| compound | space group | theory | remark | result |
|---|---|---|---|---|
| cubic RbKTa2O6 | Fm-3m, no. 225 | DFT (r2SCAN) | - | net magnetic moment μ 0.00 μ_B/atom |
| triclinic Nb3S4 | P-1, no. 2 | r²SCAN+rVV10 | - | mean atomic volume 17.8 Å3/atom |
| orthorhombic Ba8Y4Cu12O25 | Cmmm, no. 65 | DFT (r2SCAN) | - | net magnetic moment μ 0.00 μ_B/atom |
| trigonal Bi11CmGe12Te36 | P321, no. 150 | r²SCAN+rVV10 | the magnetic order is undecided | largest atomic magnetic moment 6.86 Bohr magnetons; Js 0.04 T; energy of the lowest non-ferromagnetic order relative to the ferromagnetic state 0.0 meV per magnetic atom |